Simulation summary

When CdMg2Se3 [Cc] is calculated with Boltzmann equation in r2SCAN+rVV10, the r2SCAN+rVV10 anisotropy ratio (max/min) of the lattice thermal conductivity at room temperature is 1.16, the κ_lat along the lowest-conductivity axis (T = 300 K, r2SCAN+rVV10) is 4.95 W/mK, the mean phonon Γ/ω (r2SCAN+vdW, 300 K) is 1.0 % and the orientation-averaged phonon thermal conductivity at room temperature from r²SCAN Boltzmann transport calculations is 5.30 W/mK.
When Sn2Cd2Sb3As [C2] is calculated with Boltzmann equation in r2SCAN+rVV10 (remark: without scattering by electrons), the r2SCAN+rVV10 anisotropy ratio (max/min) of the lattice thermal conductivity at room temperature is 1.09, the κ_lat along the lowest-conductivity axis (T = 300 K, r2SCAN+rVV10) is 4.19 W/mK and the orientation-averaged phonon thermal conductivity at room temperature from r²SCAN Boltzmann transport calculations is 4.43 W/mK.
When Tm2GeTe [R-3m] is calculated with Boltzmann equation in r2SCAN+rVV10 (remark: without scattering by electrons; metallic, and in good metals electrons carry most of the heat; the lattice part leaves out scattering by electrons, so may be too high), the r2SCAN+rVV10 anisotropy ratio (max/min) of the lattice thermal conductivity at room temperature is 1.15, the κ_lat along the lowest-conductivity axis (T = 300 K, r2SCAN+rVV10) is 12.17 W/mK and the orientation-averaged phonon thermal conductivity at room temperature from r²SCAN Boltzmann transport calculations is 13.38 W/mK.
We ran Boltzmann equation in r2SCAN+rVV10 on Ge2Te3 [P-31m] (remark: without scattering by electrons) and found that its r2SCAN+rVV10 anisotropy ratio (max/min) of the lattice thermal conductivity at room temperature is 2.55, its lattice thermal conductivity along the least conductive direction at room temperature (BTE, r2SCAN) is 0.93 W/mK and its orientation-averaged phonon thermal conductivity at room temperature from r²SCAN Boltzmann transport calculations is 1.89 W/mK.